{"formula": "CrFe2", "sg": "P-3m1", "case": "(01-11) surface", "xc": "r2SCAN", "work function [eV]": 4.9}
{"formula": "pyrochlore Hg2Ta2O7", "xc": "DD-RSH-CAM with spin-orbit coupling", "computed excess of the least direct gap over the band gap by DD-RSH-CAM [eV]": 0.57}
{"formula": "KSrCa3Co8GaGe7", "sg": "I4mm", "xc": "r2SCAN+rVV10", "volume [Å³/atom]": 19}
{"formula": "Y2MnIr2", "sg": "Immm", "xc": "r2SCAN", "net moment [μB/atom]": 0.0}